Calculated properties

Calculations on Mo on Si's site in ZrSiO4 (I41/amd) with r2SCAN meta-GGA yield a Bader charge of the Mo atom (defect charge +2) of 2.77 e, a Bader charge of the Mo atom (defect charge +1) of 2.48 e, a Bader charge of the Mo atom (defect charge 0) of 2.19 e, a Bader charge of the Mo atom (defect charge -1) of 1.84 e, a Bader charge of the Mo atom (defect charge -3) of 1.32 e and a Bader charge of the Mo atom (defect charge -4) of 1.07 e.